Task: estimate the DFT-r2SCAN result for the (100) surface of KLaTc2O6 (space group Pmn21).
Answer: E<sub>surf</sub> 1.24 J/m^2

Task: estimate the DFT-PBEsol result for a (001) slab of Z phase (CrTaN) (no spin).
Answer: E<sub>surf</sub> 1.20 J/m^2

Task: estimate the r²SCAN+rVV10 result for a (112)-oriented orthorhombic Tl<sub>4</sub>In<sub>2</sub>Se<sub>5</sub> surface (space group Pna2<sub>1</sub>) (remark: perhaps lowered by a distortion).
Answer: E<sub>surf</sub> 0.38 J/m^2

Q: What does DFT-r2SCAN give for the (010) surface of Rb3AsTeSeS2 (space group Pnma)?
A: The E<sub>surf</sub> is 0.18 J/m^2.

Task: estimate the DFT-r2SCAN result for a (102)-oriented tetragonal RhIrAl<sub>2</sub> surface (space group P4/mmm).
Answer: E<sub>surf</sub> 2.00 J/m^2

Task: estimate the DFT-r2SCAN result for a (0001)-oriented rhombohedral K<sub>4</sub>MgP<sub>2</sub> surface (space group R-3m).
Answer: E<sub>surf</sub> 0.20 J/m^2

Q: What does DFT-r2SCAN give for a (010)-oriented orthorhombic V<sub>6</sub>InSn surface (space group Pmma)?
A: The E<sub>surf</sub> is 1.94 J/m^2.

Q: What does r²SCAN+rVV10 give for the (112) surface of Mo3Co4ZnGe4 (space group I-42m) (no spin) (remark: may be polar)?
A: The E<sub>surf</sub> is 2.47 J/m^2.

Q: What does DFT-r2SCAN give for the (331) surface of ScPt2Zn (space group Fm-3m)?
A: The E<sub>surf</sub> is 1.44 J/m^2.

Q: What does DFT-r2SCAN give for a (023)-oriented orthorhombic B<sub>4</sub>C surface (space group Cmc2<sub>1</sub>) (remark: may be polar)?
A: The E<sub>surf</sub> is 3.37 J/m^2.

Q: What does DFT-r2SCAN give for a (10-12)-oriented hexagonal Zr<sub>3</sub>Os<sub>3</sub>Si<sub>2</sub>B surface (space group P-62m)?
A: The E<sub>surf</sub> is 2.49 J/m^2.

Q: What does DFT-r2SCAN give for a (111)-oriented cubic CuFeCr<sub>4</sub>S<sub>8</sub> surface (space group F-43m) (remark: may be polar)?
A: The E<sub>surf</sub> is 0.95 J/m^2.

Task: estimate the DFT-r2SCAN result for a (02-21)-oriented rhombohedral Ta<sub>2</sub>Mn<sub>3</sub>Al surface (space group R-3m).
Answer: E<sub>surf</sub> 2.52 J/m^2

Q: What does DFT-r2SCAN give for a (10-1)-oriented monoclinic SrO<sub>2</sub> surface (space group C2/c)?
A: The E<sub>surf</sub> is 0.48 J/m^2.

Task: estimate the DFT-r2SCAN result for a (001)-oriented tetragonal Ti<sub>2</sub>NbSn surface (space group P4<sub>2</sub>/mmc).
Answer: E<sub>surf</sub> 1.82 J/m^2

Q: What does DFT-r2SCAN give for a (11-21)-oriented trigonal CaBi<sub>2</sub>O<sub>6</sub> surface (space group P-31m)?
A: The E<sub>surf</sub> is 0.78 J/m^2.

Task: estimate the DFT-r2SCAN result for a (311)-oriented cubic double perovskite Ba<sub>2</sub>BiSbO<sub>6</sub> surface.
Answer: E<sub>surf</sub> 0.96 J/m^2

Task: estimate the r²SCAN+rVV10 result for the (010) surface of NaHgBi (space group Pnma).
Answer: E<sub>surf</sub> 0.29 J/m^2

Task: estimate the DFT-r2SCAN result for a (001)-oriented tetragonal TiV<sub>2</sub>C surface (space group P4/nmm).
Answer: E<sub>surf</sub> 2.23 J/m^2

Task: estimate the r²SCAN+rVV10 result for a (111)-oriented chalcopyrite CuGaSe<sub>2</sub> surface (remark: may be polar).
Answer: E<sub>surf</sub> 0.73 J/m^2

Q: What does DFT-r2SCAN give for the (210) surface of NaSbF6 (space group Fm-3m) (remark: perhaps lowered by a distortion)?
A: The E<sub>surf</sub> is 0.18 J/m^2.

Q: What does r²SCAN+rVV10 give for a (30-31)-oriented hexagonal LiV<sub>3</sub>Te<sub>4</sub> surface (space group P6<sub>3</sub>/mmc)?
A: The E<sub>surf</sub> is 0.89 J/m^2.

Q: What does r²SCAN+rVV10 give for the (118) surface of MgHg7Te8 (space group P-4m2)?
A: The E<sub>surf</sub> is 0.29 J/m^2.

Task: estimate the DFT-PBEsol result for a (001)-oriented tetragonal LuCoC surface (space group P4<sub>2</sub>/mmc).
Answer: E<sub>surf</sub> 2.14 J/m^2